| compound | symmetry | system | method | calculated band-gap energy [eV] | expt. |
|---|---|---|---|---|---|
| tetragonal C3Si | #115 | (001) in-plane biaxial strain of -2% | DFT-PBEsol | 0.79 | - |
| monoclinic Sn4Ge3Si5 | #8 | - | AM05 | 0.00 | - |
| orthorhombic RuNi2Si6 (ruthenium nickel silicide) | #71 | - | DFT-PBE | 0.00 | - |
| monoclinic Ga2AlBN4 | #6 | - | HSE06@PBE | 4.27 | - |
| NaLiSbNbS6 | R3 | - | PBE0@PBE | 2.02 | - |
| MgSnH3 | Cmcm | at 4 GPa | DFT-PBE | 0.00 | - |
| Mg3ZnTe4 | Cmmm | - | HSE06@PBE | 0.74 | - |
| cubic ZrPtSi (zirconium platinum silicide) | #216 | - | DFT (LDA) | 1.41 | - |
| 2H-carborundum | - | ε_[11-20] = -2.25%, uniaxial | GW (G₀W₀@PBEsol) | 2.89 | unstrained SiC (2H, P63mc): band gap 3.3 eV |
| orthorhombic Mg2Zn2SeTe3 | #42 | - | HSE06@PBE | 2.29 | - |
| orthorhombic GaAl4P3As2 | #44 | (001) in-plane biaxial strain of +2% | PBE0@PBE | 2.63 | - |
| tetragonal Sn4SeTe3 | #123 | (001) in-plane biaxial strain of -1.5% | DFT-PBE | 0.00 | - |